DFT results

According to PBEsol, antipolar orthorhombic (Pbca) Hf0.5Zr0.5O2 (clamped to the polar phase's (001) plane at -2% biaxial strain, in its own lowest orientation, one quasi-random Hf16Zr16O64 cell) (remark: not checked against measurements) has a calculated band gap of 3.92 eV.
According to RPBE ΔSCF on r2SCAN+rVV10 geometries, a C atom (bonded to 3 H and B, and to Rh of the surface; one of 3 alike) of intact adsorbed BMe3 on bare Rh(111) (coverage 1.01 per nm²) (remark: its lab check passed, but had no case like this) has a core-level C 1s binding energy (from the Fermi level, calibrated to one measured line) of 283.62 eV.
According to PBEsol, a single Ag adatom on Pd(111) (remark: the same calculation in r2SCAN+rVV10 missed its lab check on barriers) has a hopping diffusion barrier in the easiest direction of 0.093 eV.
According to r2SCAN, monolayer Ga2Se3 in the α-In2Se3 structure (at +1% biaxial strain, in a form that is polar, but stacked as AbBaC, on the polar form's lattice) (remark: not checked against measurements) has an energy relative to the polar form of 5.89 meV per 5-atom cell.
At the rev-vdW-DF2 level, Si-terminated IrSi(011) with one Ir atom 0.8 Å below the surface replaced by Mg (axes b < a < c, Mg relaxes off the site) (remark: this method missed its lab check on pure metals) shows a substitution energy (Mg taken from solid Mg, Ir returned to solid Ir) of 0.01 eV and a segregation energy (from the like site 3.5 Å deep, negative if this site is favored) of -0.49 eV.
At the optB88-vdW//r2SCAN+rVV10 level, the reaction [C4H9O3P]H* + MoCl5 → [C4H9O3P]MoCl4* + HCl at a full inhibitor layer of butylphosphonic acid (bound by BuPO3H2 + OH* → PC4H10O3* + H2O; 5.4 per nm²), less one molecule per cell, on a-Al2O3 (7.2 OH/nm²) (1.11 nm² cell) (remark: not checked against measurements; from a constrained structure, not a true saddle; one patch of a glass that a learned potential made; the reference layer relaxed to a lower form; the slab has a lower form; the true top may be higher) shows a transition-state energy (relative to the separated reactants) of -0.86 eV and an activation barrier (from the adsorbed state) of 0.65 eV.
According to r2SCAN, a Zn atom (bonded to 3 O; to 4 O without the defect; 2.30 Å from the defect) at an O vacancy (charge 0; the missing O was bonded to 2 Ga and 2 Zn; nearest metals Ga at 1.4 Å, Ga at 1.6 Å, Zn at 2.3 Å, Zn at 2.8 Å and Zn at 2.9 Å) in amorphous oxide of Ga and Zn in the atomic ratio 1:1 (remark: such values missed their lab check; a learned potential made the glass) has a quadrupole coupling C_Q of ⁶⁷Zn of 44.9 MHz and a field-gradient asymmetry η of 0.61.
According to ωB97M-V/SMD//B3LYP-D4, water attack that cleaves the Hf–N bond of the oxidized hafnium nitride surface model Hf(OH)3-NHHf(OH)3 in an aqueous medium (3 further explicit waters, in pure water, hydrolysis) (remark: this method missed its lab check; the change with temperature is unreliable; the metal has fewer neighbors than in many solids, so may react far more easily than its film; the metal may hold too few waters; ωB97M-V's barriers on metals are below measured ones; forms with a further bridge, which can be much lower, were left out) has a Gibbs energy barrier at 80 °C (largest rise from the reactants or any minimum reached first) of 49.5 kJ/mol, a log10 of the Eyring rate per bond in s⁻¹ (80 °C, in pure water) of 5.5, a Gibbs energy barrier at 160 °C (largest rise from the reactants or any minimum reached first) of 48.9 kJ/mol and a log10 of the Eyring rate per bond in s⁻¹ (160 °C, in pure water) of 7.1.
According to LAK on r2SCAN geometries, a Zn atom (neighbours O at 1.90, 1.98, 1.98 and 2.05 Å; nearest metal Zn at 2.93 Å; 2.38 Å from the defect) at interstitial H (charge 0; as H on metal; nearest metals Zn at 1.8 Å, Zn at 2.4 Å, Zn at 2.4 Å, Zn at 2.7 Å and Zn at 3.1 Å) in amorphous mixed oxide of indium, gallium and zinc in the atomic proportions 1:1:2 (remark: a learned potential made the glass; this form is never the stable one in HSE06) has a net s spin on the atom (in its PAW sphere) of -0.003 electrons, a net p spin on the atom (in its PAW sphere) of -0.003 electrons and a net d spin on the atom (in its PAW sphere) of 0.013 electrons.
At the r2SCAN+rVV10 level, the removal of one surface atom as WO2(g) on W(110) + 28.3 O/nm² (adsorbed on the bare surface) (0.85 nm² cell) (remark: not checked against measurements; a rebuilt layer, which a real surface needn't reach; an upper bound) shows a removal energy (at the easiest site found, with any ligands taken from the surface) of 8.48 eV.
At the r2SCAN level, a Ga interstitial (Ga_{i}) in rutile GeO2 (in the lowest form on its migration path) (remark: a rival form or path lies close; not checked against measurements) shows a relaxation volume (charge +3, Fermi level at the valence band top) of 21.1 Å³ and a relaxation volume (charge +3, Fermi level at the conduction band bottom) of 45.8 Å³.
At the optB88-vdW//rev-vdW-DF2 level, the reaction Rh(Cp)* → Rh(cyclo[CCHCHCHCH])* + H* on Al/Rh-terminated RhAl(110) (remark: this method puts whole depositions too far uphill) shows a reaction energy (each species adsorbed separately) of 0.84 eV.
At the r2SCAN+rVV10 level, a SrTiO3–BaTiO3 perovskite superlattice with (001) orientation (1 and 3 cation planes in turn, stress-free, space group Cm, pseudocubic axes a ≤ b) (remark: not checked against measurements) shows a lattice constant a of 3.975 Å, a lattice constant b of 3.975 Å, a lattice constant c of 3.983 Å, a volume per formula unit of 62.95 Å³, a mean bond angle at the anions that join octahedra of 173.0 degrees and a largest deviation of a cell angle from 90° of 0.1 degrees.
At the ωB97M-V/C-PCM//B3LYP-D4 with no outer waters level, the aqueous complexation reaction [Pd(H2O)4]2+ + C3H4N2 = [Pd(C3H4N2)(H2O)3]2+ + H2O (ligand, in any protonation state: pyrazole) (remark: the same calculation in ωB97M-V/SMD missed its lab check) shows a log10 of the binding constant at 25 °C of 12.1.
At the HSE06 on r2SCAN geometries level, an O atom (bonded to 2 Ga and 1 Zn; 3.25 Å from the defect) at interstitial H (charge -1; as a hydroxyl; nearest metals Zn at 2.4 Å, Ga at 2.4 Å, Ga at 2.5 Å, In at 2.7 Å and Zn at 2.7 Å) in amorphous InGaZnO4 generated with a cooling rate of 270 K/ps (remark: such values missed their lab check; a learned potential made the glass; the structure isn't a minimum in HSE06; it may ionize in a larger cell; metals trap two of the electrons, and in HSE06 such forms are almost never as stable as charge +1) shows a quadrupole coupling C_Q of ¹⁷O of 5.38 MHz.
According to transition-state theory on ωB97M(2)//ωB97M-V with Lindemann falloff, the gas-phase reaction Ni(dmap)2 → NiH(dmap) + CH3N(CH3)CH2C(CH3)O (dmap: 1-dimethylamino-2-propoxide) (remark: the same calculation in ωB97M-V missed its lab check on main-group rates; the saddle lies below the separated products; far from the other functionals; a ground state's spin is unsure; the products need a change of spin) has a log10 of the rate constant in s⁻¹ (300 °C, in 100 Pa of N2) of -3.2.
At the rev-vdW-DF2 level, the reaction Al(CH3)* → Al* + CH3* on Co(0001) (remark: this method missed its lab check) shows an activation barrier from the adsorbed reactant of 1.19 eV.
According to HISS, a substitutional Te dopant (Te_{Si}) in diamond cubic Si (Fd-3m, No. 227) (net spin 0 μB at charge +2 and 1 μB at charge +1) (remark: such values missed their lab check) has an emission width at 0 K (electron capture at charge +2) of 0.07 eV and an emission width at 0 K (hole capture at charge +1) of 0.08 eV.
According to r2SCAN+rVV10//rev-vdW-DF2, NH2 on the (110) surface of molybdenum precovered with 10.7 fluorine atoms per nm² (1.12 nm² cell) (remark: the same calculation in rev-vdW-DF2 missed its lab check on clean surfaces; the layer has a lower arrangement that the search missed) has a formation energy (against NH3(g) and H2(g)) of -1.26 eV and a change in adsorption energy from the clean surface (positive if weaker) of 0.04 eV.
According to RPBE//rev-vdW-DF2, the surface step Ti(CH3)Cl3* + H* ⟶ Ti(CH3)Cl2* + HCl* on C54-type TiSi2(111) terminated by Si (remark: this method puts whole depositions too far uphill; a pose that displaces a surface atom is lower) has a reaction energy (each species adsorbed separately) of 1.34 eV.
According to B2GP-PLYP-D3(BJ)//ωB97X-D3(BJ), the gas-phase ion-pair formation e⁻ + SnCl4(thf) → SnCl4⁻ + THF⁺ + e⁻ (thf: tetrahydrofuran) (remark: not checked against measurements) has a thermochemical threshold energy at 0 K of 7.48 eV.
At the PBEsol level, polar orthorhombic (Pca21) ZrO2 with Mg on 3.12% of the cation sites and compensating vacancies on 1.56% of the O sites (clamped to the polar phase's (001) plane at +3% biaxial strain, in its own lowest orientation, one quasi-random Zr31MgO63 cell) (remark: not checked against measurements) shows a shortest edge of the pseudocubic cell of 4.958 Å, a middle edge of the pseudocubic cell of 5.200 Å and a longest edge of the pseudocubic cell of 5.405 Å.
According to HSE06-D3(BJ)//r2SCAN+rVV10, the ligand transfer O* + BBr3 → O-BBr2* + Br*, which hands Br to a top Zn atom (originally bonded to 3 O) on bare wurtzite ZnO(10-10) (1.34 nm² cell) (remark: not checked against measurements) has a reaction energy (from the separated reactants to the product) of -3.56 eV.
At the r2SCAN level, an O vacancy near the interface of amorphous Al2O3 on amorphous InGaZnO4 (1.6 Å into the amorphous InGaZnO4 from interface 2, total charge 0, reaction: the O vacancy + H2 → 2 H on its cations) (remark: one path at one site in one model; only H's modes are counted; not checked against measurements) shows a zero-point correction to the forward barrier (with hydrogen) of -0.119 eV, a zero-point correction to the forward barrier (with deuterium) of -0.085 eV, a zero-point correction to the reverse barrier (with hydrogen) of -0.074 eV, a zero-point correction to the reverse barrier (with deuterium) of -0.052 eV, a zero-point correction to the reaction energy (with hydrogen) of -0.046 eV and a zero-point correction to the reaction energy (with deuterium) of -0.032 eV.
According to PBE0-D3(BJ)/SMD//B3LYP-D4, the aqueous cleavage of the Si-N bond of Si(NH2)F2-NHSiH3 (a cluster model of silicon nitride) by H3PO4 (3 further explicit waters, etchant at 1 mol/L, an alternative to the lowest path found, associative path) (remark: this method missed its lab check; the vibrations don't confirm a saddle; ωB97M-V's Si-N barriers are far below those from measured etch rates) has a Gibbs energy barrier at 25 °C (largest rise from the reactants or any minimum reached first) of 41.7 kJ/mol.
According to B2GP-PLYP-D3(BJ)//ωB97X-D3(BJ), the gas-phase dissociative electron attachment e⁻ + Mo(O)MeCl → MoMeCl + O⁻ (remark: not checked against measurements) has a thermochemical threshold energy at 0 K of 5.50 eV.
At the PBE0-D3(BJ)//ωB97X-D3(BJ) level, the reaction Fe(CO)4(OH2)(g) + e⁻ → Fe(CO)4⁺(g) + H2O(g) + 2e⁻ (remark: not checked against measurements; the double hybrid and the other functionals disagree; a ground state's spin is unsure) shows a thermochemical threshold energy at 0 K of 7.58 eV.
At the r2SCAN level, interstitial H next to interstitial N in monoclinic HfO2 (P21/c) (charge +2, C1 symmetry) (remark: the structure may be metastable in r2SCAN) shows a distance H···O (to the nearest acceptor that the defect's H faces) of 2.043 Å, a bond length N-H (at the defect) of 1.031 Å and a net spin moment of 0 μB.
At the rev-vdW-DF2 level, the reaction Al(CH3CH(CH2)CH3)2I* → Al(CH3CH(CH2)CH3)I* + CH3CH(CH2)CH3* on Al-terminated γ-TiAl(110) shows a Al-C distance in the transition state (breaking bond) of 2.46 Å, a magnitude of the transition state's imaginary frequency (rigid slab) of 71 cm-1, a net Bader charge on the adsorbate in the transition state of -1.12 e and a zero-point correction to the forward barrier of -0.01 eV.
At the rev-vdW-DF2//r2SCAN+rVV10 level, the reaction Hf(NMe2)4 → C8H23HfN4* + H* (by C-H scission; Hf(NMe2)4 = tetrakis(dimethylamido)hafnium) at a full inhibitor layer of butylamine (bound by BuNH2 → C4H10N* + ½ H2; 6.1 per nm²), less one molecule per cell, on bare Cu(111) surface (1.48 nm² cell) (remark: not checked against measurements; a product has no bond to the surface, and might desorb) shows a reaction energy (from the separated reactants to the adsorbed products) of 0.89 eV.
According to r2SCAN+rVV10, the 180° domain wall on (10-10) in wurtzite CuI (the zigzag inversion boundary IDB*, at -3% biaxial strain across the polar axis) (remark: not checked against measurements; a lower form on the path isn't counted) has a barrier for the whole wall to move one step of 159.6 mJ/m² and a field that removes the barrier for the whole wall to move at 0 K of 39 MV/cm.
At the transition-state theory on r2SCAN+rVV10 level, bis(ethylcyclopentadienyl)ruthenium adsorbed on a full inhibitor layer of butanethiol (bound by BuSH + OH* → C4H9S* + H2O; 2.7 per nm²), less one molecule per cell, on a-TiO2 (4.1 OH/nm²) (1.46 nm² cell) (remark: not checked against measurements; one patch of a glass that a learned potential made; with estimated vibrations) shows a Arrhenius activation energy of molecular desorption (250 °C) of 0.72 eV, a log10 of the prefactor of molecular desorption in s⁻¹ (250 °C) of 18.2, a log10 of the rate constant of molecular desorption in s⁻¹ (150 °C) of 9.6, a log10 of the rate constant of molecular desorption in s⁻¹ (250 °C) of 11.3 and a log10 of the rate constant of molecular desorption in s⁻¹ (350 °C) of 12.4.